r2SCAN predicts that a neutral V_Ga center in In4Ga3Sb7 (R3) (28-atom host supercell, chemical potentials taken from the elemental phases) has a formation enthalpy of 2.60 eV.